{"formula": "HfVSe4 (hafnium vanadium selenide)", "sg": "C2/m", "xc": "DFT (PBEsol)", "remark": "doubtful: it includes the strain energy of another functional's geometry", "ΔEf [eV/atom]": -1.0}
{"formula": "La2YSe3 (lanthanum yttrium selenide)", "sg": "Immm", "xc": "r2SCAN+rVV10", "remark": "doubtful: it includes the strain energy of another functional's geometry", "ΔEf [eV/atom]": -2.2}
{"formula": "Hg3BiSbS2Cl8", "sg": "Cm", "xc": "PBEsol+D3(BJ)", "remark": "doubtful: it includes the strain energy of another functional's geometry", "ΔEf [eV/atom]": -0.8}
{"formula": "Zn6TeSO4", "sg": "Cm", "xc": "DFT (PBE)", "ΔEf [eV/atom]": -1.1}
{"formula": "IrPt2Al4 intermetallic", "sg": "Cm", "xc": "DFT (PBE)", "ΔEf [eV/atom]": -0.7}
{"formula": "ordered Sb2S1.5Te1.5", "sg": "P21/m", "xc": "PBE+D3(BJ)", "ΔEf [eV/atom]": -0.2}
{"formula": "ordered Sc0.6In0.4N", "sg": "C2/m", "xc": "PET-MAD-S 1.6 (machine-learned potential)", "ΔEf [eV/atom]": -1.3}
{"formula": "spinel Y2MgS4", "sg": "Fd-3m", "xc": "r2SCAN meta-GGA", "remark": "doubtful: it includes the strain energy of another functional's geometry", "ΔEf [eV/atom]": -2.2}
{"formula": "AlIn5P3As3", "sg": "Pm", "xc": "DFT (PBEsol)", "ΔEf [eV/atom]": -0.2}
{"formula": "CoNiSi4 (cobalt nickel silicide)", "sg": "I41/amd", "xc": "rev-vdW-DF2", "remark": "doubtful: it includes the strain energy of another functional's geometry", "ΔEf [eV/atom]": -0.4}
{"formula": "GaBP2", "sg": "P3m1", "xc": "DFT (PBEsol)", "ΔEf [eV/atom]": -0.2}
{"formula": "HfO2 (hafnium oxide)", "sg": "Pca21", "lab value": "HfO2 (phase not stated): formation enthalpy = -271.5 kcal/mol, or -3.924 eV/atom (298 K)", "xc": "AM05", "remark": "doubtful: it includes the strain energy of another functional's geometry", "ΔEf [eV/atom]": -3.6}
{"formula": "ordered Sn0.5Si0.375Ge0.125O2", "sg": "Imm2", "xc": "DFT (PBE)", "ΔEf [eV/atom]": -1.9}
{"formula": "ordered Mg0.5Cd0.5In2S4", "sg": "F-43m", "xc": "DFT (PBE)", "ΔEf [eV/atom]": -0.7}
{"formula": "GaAlNP", "sg": "R3m", "xc": "r2SCAN+D3(BJ)", "remark": "doubtful: it includes the strain energy of another functional's geometry", "ΔEf [eV/atom]": -0.5}
{"formula": "TiS3 (titanium sulfide)", "sg": "P21/m", "xc": "DFT-LDA", "remark": "doubtful: it includes the strain energy of another functional's geometry", "ΔEf [eV/atom]": -1.2}